Computed values

Task: estimate the PBE result for AuPd (#44).
Answer: formation energy -0.08 eV/atom

Task: estimate the LAK result for Be₁₂Hf (#139) (remark: doubtful: it includes the strain energy of another functional's geometry).
Answer: formation energy -0.16 eV/atom

Task: estimate the PET-OMat-S (machine-learned potential) result for Br₄CZn₄ (#139).
Answer: formation energy -0.02 eV/atom

Task: estimate the MS2 result for HfTiGe2 (Cmmm) (remark: doubtful: it includes the strain energy of another functional's geometry).
Answer: formation energy -0.53 eV/atom

Task: estimate the PBE result for PdPt₂Te₃ (#36).
Answer: formation energy -0.26 eV/atom

Task: estimate the r2SCAN result for GaAl2NP2 (I-4m2) (remark: doubtful: it includes the strain energy of another functional's geometry).
Answer: formation energy -0.73 eV/atom

Task: estimate the r2SCAN result for FeLuPt (#74) (remark: doubtful: it includes the strain energy of another functional's geometry).
Answer: formation energy -0.81 eV/atom

Task: estimate the PBEsol result for C₂GeRe₆Sn (#123).
Answer: formation energy 0.51 eV/atom

Task: estimate the PBE result for B₄NiSm (#139).
Answer: formation energy -0.56 eV/atom

Q: What does SCAN give for C₃Si (#115)?
A: The formation energy is 0.40 eV/atom.

Q: What does PBE+D3(BJ) give for MgAg2 (Fd-3m) (remark: doubtful: it includes the strain energy of another functional's geometry)?
A: The formation energy is -0.06 eV/atom.

Task: estimate the PBE result for Ba₂CSi₃ (#155).
Answer: formation energy 0.01 eV/atom